First-principles data

Within DFT (r2SCAN), a freestanding sheet of GeBrI (remark: doubtful) is found to have an ionization potential of 6.67 eV.
Within DFT (PBEsol), Fe2CoNi (P4/mmm) is found to have a near-Fermi-level density of states (DOS, window half-width ≈ 0.4 eV) of 1.079 states/eV per atom, a spin polarisation of the electronic states near the Fermi level of -68.57 % and a maximum local spin moment of 2.721 Bohr magnetons.
Ba2TiSnO6 (Pmm2, no. 25) was studied in HSEsol, where its calculated band gap equals 3.57 eV.
ScGa2AlN4 (P-42m, no. 111) was studied in SevenNet-l3i5 (machine-learned potential), where its V/N equals 12.2 Å3/atom.
ZrTiCr2Fe2 (Amm2, no. 38) (-2% biaxial strain in the (010) plane) was studied in PET-OMat-S (machine-learned potential), where its V/N equals 13.4 Å3/atom.
Within DFT (PBE), Hf3Ti4N7 (R-3m) (+1.6% biaxial strain in the (0001) plane) is found to have a V/N of 10.7 Å3/atom.
Within DFT (PBEsol), MoPdSi (F-43m, no. 216) is found to have a formation energy from the elements of 0.27 eV per atom.
LaTiFe4Si4 (C2/m) was studied in DFT (PBE), where its formation energy from the elements equals -0.48 eV per atom.